Computed values

Task: estimate the r2SCAN meta-GGA result for HCoSe2 (space group Cmcm).
Answer: V/N 16.4 Å³ per atom

Q: What does optB88-vdW give for monoclinic HfPtS4 (space group No. 10) (-0.8% (001) biaxial strain) (remark: doubtful: the k-points may have missed a band edge, or a crossing of bands)?
A: The electron band mass is 0.40 mₑ.

Task: estimate the r²SCAN+D3(BJ) result for rhombohedral AlInPSb (space group No. 160) (+2% (0001) biaxial strain).
Answer: V/N 27.9 Å³ per atom

Task: estimate the DFT (PBEsol) result for orthorhombic BaO9Sr2Ti3 (space group No. 65) (-1% (001) biaxial strain).
Answer: V/N 11.9 Å³ per atom

Q: What does DFT (PBE) give for tetragonal CoGe2IrTb (space group No. 129)?
A: The V/N is 17.3 Å³ per atom.

Task: estimate the PET-OMat-S (machine-learned potential) result for hexagonal NZr (space group No. 194) (-1.5% (0001) biaxial strain) (remark: without LO-TO splitting).
Answer: top zone-centre optical mode 626 cm-1

Task: estimate the PBE0@PBE result for monoclinic GeRb2S3 (space group No. 12) (ε_biax = +1% in the (100) plane, all other strains zero).
Answer: calculated bandgap 4.05 eV

Q: What does PBE+D3(BJ) give for hexagonal ordered W0.5Mo0.5Se2 (space group No. 187) (-1.2% (0001) biaxial strain)?
A: The (0001) out-of-plane strain is 0.497 %.

Q: What does DFT (PBEsol) give for tetragonal CNTaZr (space group No. 123)?
A: The elastic Debye temperature θ_D is 619.3 K.

Task: estimate the DFT (PBEsol) result for cubic ordered Sn0.25Si0.75C (space group No. 215) (-1% (111) biaxial strain).
Answer: lattice parameter a 4.498 Å, theoretical density 4.582 g/cm^3, average nearest-neighbour interatomic distance 1.924 Å, shortest Si nearest-neighbour distance 1.900 Å, distance from silicon to the furthest atom in its first coordination sphere 1.914 Å and (111) out-of-plane strain 0.318 %

Q: What does DFT (PBE) give for BaCo4In2Ge4 (space group I-42m)?
A: The formation energy per atom is -0.26 eV per atom.

Q: What does MACE-MPA-0 (machine-learned potential) give for orthorhombic O8Ti3W (space group No. 65)?
A: The V/N is 11.1 Å³ per atom.